* H/Ru(0001) (1 ML, fcc hollow), surface Ru atom (bonded to 2 H and 9 Ru; level with the adsorbate-free surface's top heavy atom) beside intact adsorbed Hf(NMe2)4, θ = 0.99 nm⁻²: RPBE ΔSCF on r2SCAN+rVV10 geometries (remark: its lab check passed, but had no case like this; partly dissociated, with a bond stretched by over 18%; a bond of the surface opens) Ru 3d5/2 BE (vs. EF, one-point calibration to experiment) 279.72 eV, ΔEB(Ru 3d5/2) relative to the substrate line -0.28 eV
* bare RuAl(110), surface Ru atom (bonded to H, 6 Al and 4 Ru; level with the adsorbate-free surface's top heavy atom; one of 2 alike) beside intact adsorbed ZrCp(NMe2)3, coverage 1.00 per nm²: RPBE ΔSCF on r2SCAN+rVV10 geometries (remark: its lab check passed, but had no case like this; its calibration, in a metal, may not carry over) Ru 3d5/2 BE (vs. EF, one-point calibration to experiment) 278.56 eV